{"compound": "TaW6N8", "space_group": "P63/mmc", "method": "r2SCAN", "V/N [Å³ per atom]": 11}
{"compound": "orthorhombic Cd5MgCs4Te8", "space_group": "I222, no. 23", "method": "r²SCAN+rVV10", "V/N [Å³ per atom]": 38}
{"compound": "kesterite ZnCu2SiSe4", "method": "PBEsol", "V/N [Å³ per atom]": 21}
{"compound": "rhombohedral Au2Ta3C2", "space_group": "R-3m, no. 166", "method": "r2SCAN", "shear modulus μ [GPa]": 93, "Young's modulus [GPa]": 246}
{"compound": "(101) orthorhombic WTl2O4 surface", "space_group": "Fddd, no. 70", "method": "r²SCAN+rVV10", "γ_surf [J m-2]": 0.2}
{"compound": "V6CN", "space_group": "P-1", "method": "r2SCAN", "signed distance to the hull of all other phases (positive above) [meV atom⁻¹]": 49, "density of states at the Fermi energy [per eV per atom]": 0.50}
{"compound": "rhombohedral TaUC2", "space_group": "R-3m, no. 166", "system": "neutral carbon vacancy, at the C-rich extreme", "method": "r2SCAN", "energy of formation [eV]": 1.8}
{"compound": "Cu2GeTe3", "space_group": "Imm2", "system": "(101) surface", "method": "r2SCAN", "γ_surf [J m-2]": 0.3}
{"compound": "cubic InBH4", "space_group": "F-43m, no. 216", "method": "G0W0@r²SCAN", "calculated Eg^G₀W₀ [eV]": 4.92}
{"compound": "tetragonal In2Pt2Ba", "space_group": "I4/mmm, no. 139", "system": "neutral indium vacancy", "method": "r2SCAN", "change in total supercell magnetisation on introducing a vacancy [μ_B]": 0.00}
{"compound": "orthorhombic Al4CO4", "space_group": "Cmc2_1, no. 36", "method": "HSE06", "calculated Eg^dir [eV]": 5.35}
{"compound": "double perovskite Cs2NaScCl6", "space_group": "Fm-3m", "method": "r2SCAN", "magnetic moment per atom [μB per atom]": 0.0}
{"compound": "tetragonal WSi2O7", "space_group": "P4bm, no. 100", "method": "r2SCAN", "bulk modulus B0 [GPa]": 87}
{"compound": "orthorhombic Pt2ThNd2", "space_group": "Pnnm, no. 58", "method": "r2SCAN", "density [g/cm³]": 11.07, "signed distance to the hull of all other phases (positive above) [meV atom⁻¹]": 69, "density of states at the Fermi energy [per eV per atom]": 0.96}
{"compound": "(110) wurtzite-stannite CdCu2SiS4 surface", "method": "r2SCAN", "γ_surf [J m-2]": 0.3}
{"compound": "(101) orthorhombic InSe surface", "space_group": "Pnnm, no. 58", "method": "r²SCAN+rVV10", "γ_surf [J m-2]": 0.5}
{"compound": "orthorhombic TaRhLa2O7", "space_group": "Imma, no. 74", "method": "r2SCAN", "density [g/cm³]": 7.56, "signed distance to the hull of all other phases (positive above) [meV atom⁻¹]": 56, "E_coh [eV atom⁻¹]": 6.69}
{"compound": "orthorhombic Pd17Se2", "space_group": "Amm2, no. 38", "method": "r2SCAN", "shear modulus μ [GPa]": 28, "Young's modulus [GPa]": 80}
{"compound": "TiPd3Zn2", "space_group": "P2/m", "system": "(001) surface", "method": "r2SCAN", "work function [eV]": 4.5}
{"compound": "orthorhombic MoWC", "space_group": "Pca2_1, no. 29", "method": "r2SCAN", "bulk modulus B0 [GPa]": 331}
{"compound": "tetragonal ZnMg2", "space_group": "I4/mcm, no. 140", "system": "slab: large", "method": "RPBE", "RPBE adsorption energy of H [eV]": -0.07}
{"compound": "Si3Te4", "space_group": "R-3m", "method": "r²SCAN+rVV10", "bulk modulus B0 [GPa]": 42}
{"compound": "orthorhombic AlBiO3", "space_group": "Pcca, no. 54", "method": "HSE06", "calculated bandgap energy [eV]": 3.5}
{"compound": "Ag2MgGeO4", "space_group": "I-4", "method": "the study of doping limits (r²SCAN, against HSE06's band edges)", "EC − EF at the n-type doping limit [eV]": -0.13, "p-type pinning energy relative to the VBM [eV]": 0.68}
{"compound": "(010) monoclinic SbO5SF surface", "space_group": "P2_1/c, no. 14", "method": "HSE06, as a correction to r²SCAN+rVV10", "HSE06-calculated ionization energy (IE) [eV]": 11.39, "E_vac − E_CBM (HSE06, most stable face) [eV]": 7.70}
{"compound": "monoclinic TiZr2Hf2C3N2", "space_group": "Cm, no. 8", "method": "r2SCAN", "bulk modulus B0 [GPa]": 251}
{"compound": "Tc2AlSi", "space_group": "Fm-3m", "method": "r2SCAN", "V/N [Å³ per atom]": 13}
{"compound": "tetragonal AlCuNi2", "space_group": "I4/mmm, no. 139", "method": "r2SCAN", "density [g/cm³]": 7.67, "signed distance to the hull of all other phases (positive above) [meV atom⁻¹]": 8, "E_coh [eV atom⁻¹]": 4.58, "density of states at the Fermi energy [per eV per atom]": 0.29}
{"compound": "cubic Al20GaV2", "space_group": "Fd-3m, no. 227", "system": "compare: mixture", "method": "LDA against the same mixture", "formation energy with respect to competing phases (LDA) [meV atom⁻¹]": 8}
{"compound": "monoclinic MoHg9Tl3K7S20", "space_group": "C2, no. 5", "method": "HSE06", "calculated Eg^dir [eV]": 1.96}
{"compound": "monoclinic CuNiY5LaGe4", "space_group": "P2/c, no. 13", "method": "r2SCAN", "density [g/cm³]": 5.99, "signed distance to the hull of all other phases (positive above) [meV atom⁻¹]": 112, "E_coh [eV atom⁻¹]": 4.79, "density of states at the Fermi energy [per eV per atom]": 0.68}
{"compound": "Os2TaIn", "space_group": "Fm-3m", "method": "r2SCAN", "shear modulus μ [GPa]": 136, "Young's modulus [GPa]": 350}